Calculated properties

## SrSiTeO6 (P312)
r2SCAN results
formation energy: -2.32 eV atom⁻¹

## RuV2(213) slab (I4/mmm, No. 139)
r2SCAN results
specific surface energy: 3.23 J m-2

## Mg2SrCl6 (P-31m, No. 162)
HSE06 results
computed direct band gap: 6.96 eV

## SnNiSc(201) slab (Pnma, No. 62), no spin
r2SCAN results
specific surface energy: 1.35 J m-2

## Ga2CuTa(101) slab (I4/mmm, No. 139)
r2SCAN results
remark: perhaps lowered by a distortion
specific surface energy: 0.79 J m-2

## ZnPdGd(10-10) slab (P-62m, No. 189)
r2SCAN results
specific surface energy: 1.25 J m-2

## hexagonal GaNiMn
r2SCAN results
mean atomic volume: 12.9 Å³ per atom

## Zn5Rb2As4 (Cmcm, No. 63)
r²SCANh results
total magnetic moment per atom: 0.00 μB/atom